Calculated properties

ordered HfTa0.5Nb1.5C3 (space group P-3m1), neutral Ta_{Hf}, 36 atoms per supercell, pure elements as reference by DFT (PBEsol) => defect formation energy 0.77 eV
SnIn2CuAu2 (space group R3m), neutral Cu_{Au} (next to 1 Cu, 4 In and 3 Sn), 24 atoms per supercell, pure elements as reference by HSE06 hybrid DFT (remark: doubtful: it includes the strain energy of another functional's geometry) => defect formation energy 0.49 eV
Pt3CaB (space group P-6m2), neutral V_{Pt}, 30 atoms per supercell, pure elements as reference by r2SCAN meta-GGA => defect formation energy 2.33 eV
ordered Zr0.25Ti0.75Si0.875Ge0.125 (space group Cm), neutral Zr_{Ti} (site 3 of 5), 32 atoms per supercell, pure elements as reference by DFT (PBEsol) => defect formation energy -0.27 eV
Sn4Au3CaBa2 (space group P-4m2), neutral O_{i}, 30 atoms per supercell, pure elements as reference by r2SCAN meta-GGA => defect formation energy -3.23 eV
Sc3S4 (space group I4/mmm), neutral S vacancy (4-fold site), 35-atom cell, Sc-rich by TM (remark: doubtful: it includes the strain energy of another functional's geometry) => defect formation energy 0.94 eV
ordered Ba0.5Sr0.5SeO3 (space group R-3), neutral O_{i}, 30 atoms per supercell, pure elements as reference by SevenNet-l3i5 (machine-learned potential) => defect formation energy -0.66 eV
Ga2Zn3Ge3N8 (space group P-4), neutral V_{Ga} (site 2 of 2), 32 atoms per supercell, pure elements as reference by DFT-LDA (remark: doubtful: it includes the strain energy of another functional's geometry) => defect formation energy 7.19 eV